Computed values

Mn3N4 (space group Pnma) | r²SCAN | volume 9.6 Å³/atom
CaMn2Al9 (space group P6/mmm) | r²SCAN | volume 16.5 Å³/atom